First-principles data

At the r²SCAN+rVV10 level, the reaction PH3(g) + H* → PH2* + H2(g) (exchange with a surface group; the two bonds swap partners) at a surface Si atom that is rebonded to a step on H-terminated Si(001)-(2×1) with rebonded SB steps (4.73 nm² simulation cell) (remark: not checked against measurements) shows an adsorption energy before reaction (negative if bound) of -0.24 eV, a reaction energy (from the separated reactants to the separated products) of -0.26 eV, a reaction energy (from the separated reactants to the adsorbed products, before desorption) of -0.32 eV and a desorption energy of the gaseous product of 0.05 eV.
At the ωB97M-V//r²SCAN+rVV10 level, the reaction O-H* + GaMe3 → O-GaMe2* + CH4 (first ligand exchange) on α-cristobalite SiO2(101) with 4.9 single Si-OH groups per nm² (1.63 nm² simulation cell) (remark: not checked against measurements) shows an adsorption energy before reaction (negative if bound) of -0.79 eV, a reaction energy (from the separated reactants to the separated products) of -1.41 eV, a reaction energy (from the separated reactants to the separated products, at the best site found) of -1.75 eV, a reaction energy (from the separated reactants to the adsorbed products, before desorption) of -1.63 eV and a desorption energy of the gaseous product of 0.22 eV.